First-principles data

## tetragonal Ba2SrCaAu [P4/mmm]
DFT-HSE06 results
theoretical band-gap energy: 0.00 eV

## rhombohedral In2SiS [R-3m]
DFT-HSE06 results
theoretical band-gap energy: 0.00 eV

## ScBiO3 [Cc], +3% biaxial strain in the (001) plane, other dimensions held
GAM results
theoretical band-gap energy: 2.90 eV

## trigonal Sn3S2Se4 [P-3m1], fixed Zr3S2Se4 cell
r2SCAN+rVV10 results
theoretical band-gap energy: 0.87 eV

## cubic Pb2AlTaO6 [Fm-3m]
DFT (LDA) results
theoretical band-gap energy: 2.57 eV

## orthorhombic B5N3PAs [Imm2], shear strain of +1.5% between the [001] and [100] directions
GW (G₀W₀@HSE06) results
theoretical band-gap energy: 1.61 eV

## orthorhombic MoPt2 [Immm], biaxial ε_∥ = +1.6%, (100) plane
HISS results
theoretical band-gap energy: 0.00 eV

## Sr3Sc2O5Te [P4/mmm]
DFT-HSE06 results
theoretical band-gap energy: 3.16 eV

## monoclinic NaLi3B2F10 [C2/m]
GW (G₀W₀@r2SCAN) results
theoretical band-gap energy: 12.21 eV

## tetragonal MgK2ZnH4F2 [I4/mmm]
DFT-r2SCAN results
theoretical band-gap energy: 1.49 eV

## orthorhombic Cd3ZnTe4 [Amm2], -1.5% strain applied along the [100] axis
DFT-HSE06 results
theoretical band-gap energy: 1.50 eV

## orthorhombic In3TiAl2Sb6 [Pmm2]
PBEsol+SOC results
theoretical band-gap energy: 0.00 eV

## monoclinic PbSn2ZnS4 [Cm], biaxial ε_∥ = +1.5%, (100) plane
DFT-PBEsol results
theoretical band-gap energy: 0.73 eV

## rhombohedral Mg3Cd2O5 [R-3m]
DFT-r2SCAN results
theoretical band-gap energy: 2.37 eV

## triclinic Nb2O2IBr3 [P1]
DD-r2SCANH results
theoretical band-gap energy: 2.12 eV

## orthorhombic Sn3Si2Ge [Imm2]
DFT-HSE06 results
theoretical band-gap energy: 0.76 eV